Simulation summary

Zr2MnPd [No. 123]
functional: r2SCAN
incompressibility: 108 GPa